Crystal	Space group	Theory	Remark	Result
Al23B50	P-1	r²SCAN	-	density 3.09 g/cm³; energy relative to competing phases -21 meV atom⁻¹; cohesive energy Ec 5.44 eV atom⁻¹; total density of states (TDOS) at EF 0.09 per eV per atom
Co6Ta2B	Fm-3m	r²SCAN	the magnetic order is undecided	magnetization M 0.00 μB/atom
TlCd3Li6	P21/m	r2SCAN, from the Fermi surface	-	direction-averaged plasma frequency 5.04 eV
orthorhombic CZSiS	-	r2SCAN+rVV10	-	Eb (lowest exciton, electronic + ionic screening) 0.0421 eV; phonon-screened radius of the lowest exciton 19.4 Å; relative drop in exciton Eb due to ionic polarisation (lowest state, direct or indirect) 31 %; phonon energy at which the cumulative ionic screening reaches 90% of its total 67 meV